Simulation summary

Calculations on the [$\bar{1}$2$\bar{1}$0]-oriented step edge, as found on vicinal surfaces inclined toward (0001), on the (10$\bar{1}$1) face of Ru in P6$_{3}$/mmc, hexagonal ((20$\bar{2}$3) vicinal slab, no reconstruction, step height 1 layer, terrace width 10.8 Å, short first interlayer spacing on the terrace, second-lowest-energy step-edge termination (PBEsol), minimum coordination number 7 at Ru) with PBEsol (remark: the same calculation in r2SCAN+rVV10 missed its lab check; depends on the convention for the terraces' area, here their perpendicular projection) yield a step formation energy per period of 479 meV and a step formation energy per length of 178.3 meV/Å.